Computed values

| Compound | Case | Method | Remark | Common logarithm of the fraction of sites occupied by the intact molecule at equilibrium at 250 °C, disregarding reactions |
|---|---|---|---|---|
| clean W(110) surface | tetrakis(dimethylamido)hafnium adsorbed on a full inhibitor layer of acetylacetone (enol) (bound by Hacac → C5H7O2* + ½ H2; 2.7 per nm²), 1.48 nm² cell, gas at 10 Pa | transition-state theory on optB88-vdW//r2SCAN+rVV10 | not checked against measurements; with estimated vibrations | -7.1 |
| amorphous Al2O3 with 7.2 OH per nm² | (1-ethyl-1,4-cyclohexadiene)(ethylbenzene)ruthenium adsorbed, 1.11 nm² cell, gas at 10 Pa | transition-state theory on rev-vdW-DF2//r2SCAN+rVV10 | not checked against measurements; one patch of a glass that a learned potential made; the slab has a lower form | -5.5 |